- Co8V5 in R-3m: r²SCAN (remark: doubtful) density of states within about 0.4 eV of the Fermi level 0.949 states/eV per atom, spin polarisation near the Fermi level -27.26 %, shear modulus (Hill average) 90.34 GPa, Young's modulus (Hill average) 229.9 GPa, elastic constant C11 327.2 GPa, elastic constant C12 125.0 GPa
- TaZr2Hf2S10 in P-3m1, neutral sulfur vacancy (site 5 of 5), 45-atom simulation cell: r²SCAN density of states within about 0.4 eV of the Fermi level 0.353 states/eV per atom
- Nb4CuSi in P4/mcc, Pd substituting for Cu, 1 in 8: r²SCAN density of states within about 0.4 eV of the Fermi level 0.831 states/eV per atom
- Ca5SbP2 in Fmmm, tellurium atom occupying a phosphorus lattice site, substitution level 1/8: HSE06 density of states within about 0.4 eV of the Fermi level 0.250 states/eV per atom
- AlAu3Y4 in Pmm2, indium atom occupying a gold lattice site (site 1 of 3), substitution level 1/12: MS-B86bl density of states within about 0.4 eV of the Fermi level 0.802 states/eV per atom
- Ca4Ir in I41/amd, Ru substituting for Ir, 1 in 6: r²SCAN density of states within about 0.4 eV of the Fermi level 0.563 states/eV per atom
- SnPdF6 in P-31c, indium atom occupying a palladium lattice site, substitution level 1/6: PBEsol density of states within about 0.4 eV of the Fermi level 0.502 states/eV per atom
- CuAg2SbS4 in I-42m, chlorine atom occupying a sulfur lattice site, substitution level 1/16: r²SCAN density of states within about 0.4 eV of the Fermi level 0.324 states/eV per atom
- NiRh5Ta2 in Pbam, iron atom occupying a nickel lattice site, substitution level 1/4: r2SCAN+rVV10 density of states within about 0.4 eV of the Fermi level 0.571 states/eV per atom, spin polarisation near the Fermi level 3.93 %, largest spin moment on one atom 2.838 μB
- GaPd2Y in Pnma: WC density of states within about 0.4 eV of the Fermi level 0.514 states/eV per atom
- MoNb2S5Se in Cm: rVV10 density of states within about 0.4 eV of the Fermi level 0.659 states/eV per atom, shear modulus (Hill average) 28.93 GPa, Young's modulus (Hill average) 73.27 GPa, highest zone-centre vibration of the computed cell 366.6 cm⁻¹, Poisson's ratio (Hill average) 0.266
- Al8Cu3Ru in Pm-3m: HISS density of states within about 0.4 eV of the Fermi level 0.338 states/eV per atom